Simulation summary

crystal  method  result
P63/mmc WS2(0001) on Fm-3m Xe(111), fit 2  r²SCAN+rVV10 with HSE06 band edges  VBO (film relative to the substrate) 2.58 eV; CBO (film relative to the substrate) -2.89 eV
InSb(110)/Ag₂O₃(110) interface  r²SCAN+rVV10 with HSE06 band edges  VBO (film relative to the substrate) 1.56 eV
R-3m Ba3V2O8(01-12) on Fd-3m Si(100), fit 2  r²SCAN+rVV10 with HSE06 band edges  VBO (film relative to the substrate) -3.59 eV; CBO (film relative to the substrate) 0.639 eV
polar orthorhombic ZrO₂(100)/Ge₂Sb₂Te₅(0001) interface  r²SCAN+rVV10 with HSE06 band edges  VBO (film relative to the substrate) -3.12 eV; CBO (film relative to the substrate) 2.04 eV
Bi₂TeO₆(010)/Mg₃Sb₂(0001) interface  r²SCAN+rVV10 with HSE06 band edges  VBO (film relative to the substrate) -2.82 eV; CBO (film relative to the substrate) -0.373 eV
OsAs₂(010)/rhombohedral Al₂O₃(11-23) interface  r²SCAN+rVV10 with HSE06 band edges  VBO (film relative to the substrate) 1.92 eV; CBO (film relative to the substrate) -5.02 eV
LaTaO₄(100)/Cu₃VSe₄(110) interface  r²SCAN+rVV10 with HSE06 band edges  VBO (film relative to the substrate) -2.48 eV; CBO (film relative to the substrate) 0.825 eV
Mg₄Ta₂O₉(0001)/MgS(100) interface  r²SCAN+rVV10 with HSE06 band edges  VBO (film relative to the substrate) -1.36 eV; CBO (film relative to the substrate) 0.689 eV
P-3m1 Hf2N2S(01-11) on P42/mnm GeO2(100)  r²SCAN+rVV10 with HSE06 band edges  VBO (film relative to the substrate) 3.73 eV; CBO (film relative to the substrate) 1.73 eV
InGaSb₂(001) [zincblende (100)]/TaON(11-1) interface  r²SCAN+rVV10 with HSE06 band edges  VBO (film relative to the substrate) 3.15 eV; CBO (film relative to the substrate) 0.184 eV
TiO₂(100) (P4₂/mnm)/ScN(100) interface  r²SCAN+rVV10 with HSE06 band edges  VBO (film relative to the substrate) -2.95 eV; CBO (film relative to the substrate) -0.500 eV
La₄O₄Se₃(100)/Cu₂ZnSiTe₄(001) interface  r²SCAN+rVV10 with HSE06 band edges  VBO (film relative to the substrate) -1.18 eV; CBO (film relative to the substrate) 0.167 eV
AgInTe₂(001)/monoclinic ZrO₂(11-1) interface  r²SCAN+rVV10 with HSE06 band edges  VBO (film relative to the substrate) 2.82 eV; CBO (film relative to the substrate) -1.59 eV
Sr₃V₂O₈(0001)/BiNbO₄(010) interface  r²SCAN+rVV10 with HSE06 band edges  VBO (film relative to the substrate) 0.0201 eV; CBO (film relative to the substrate) 1.11 eV
GaP(100)/SrWO₄(001) interface  r²SCAN+rVV10 with HSE06 band edges  VBO (film relative to the substrate) 4.15 eV; CBO (film relative to the substrate) 0.417 eV
I4/m XeIF7(001) on Pbca HfO2(010)  r²SCAN+rVV10 with HSE06 band edges  VBO (film relative to the substrate) -2.43 eV; CBO (film relative to the substrate) -3.74 eV